Simulation summary

With B3LYP, we obtain for B20 cobalt monosilicide (under biaxial strain of +0.8% in the (111) plane) a computed lowest direct bandgap of 0.602 eV. Calculations on NiCdTi$_{2}$O$_{6}$ (R3) (with the lattice vectors of NiZnTi$_{2}$O$_{6}$) with PW91 yield a magnetic moment of 0.20 Bohr magnetons per atom. With r2SCAN, we obtain for NaLaSn2O6 (I-42m) (remark: doubtful) a hole effective mass (harmonic mean over directions) of 1.711 mₑ. Calculations on CuAu-ordered GaAlAs$_{2}$ with HSEsol+SOC yield a computed VBM–CBM gap of 1.49 eV. With optB88-vdW, we obtain for elpasolite cesium sodium indium chloride (under biaxial strain of +0.8% in the (001) plane) an energy relative to the unstrained structure of 0.628 meV per atom and an average of the two in-plane principal stresses (tension taken as positive) of 0.411 GPa. Calculations on cadmium metaarsenate (CdAs$_{2}$O$_{6}$) (P-31m) (under biaxial strain of +0.75% in the (0001) plane) with LDA yield a computed lowest direct bandgap of 1.944 eV. Calculations on B$_{2}$NP (R3m) (under biaxial strain of +3% in the (0001) plane) with PBE (remark: without LO-TO splitting) yield an ω$_{max}$(Γ) of 952 cm^-1. With HSE06@PBE, we obtain for a 2D form of aluminum monoselenide (AlSe) an E$_{vac}$ − E$_{CBM}$ of 3.20 eV. Calculations on In$_{2}$Al$_{5}$P$_{2}$Sb$_{5}$ (Cm) with PBE+D4 yield a hole effective mass (harmonic mean over directions) of 0.265 mₑ. With mBJ, we obtain for Zn$_{5}$S$_{4}$Se (I-4m2) a CBM effective mass of 0.25 mₑ. With PBE, we obtain for Y$_{2}$ScGaN$_{4}$ (R-3m) a lowest ω$_{opt}$(Γ) (< 0 if imaginary) of 65.34 cm^-1 and an average high-frequency dielectric constant of 10.05. Calculations on ScGaAl$_{2}$O$_{6}$ (Cm) with MACE-MPA-0 (machine-learned potential) (remark: without LO-TO splitting) yield an ω$_{max}$(Γ) of 725 cm^-1.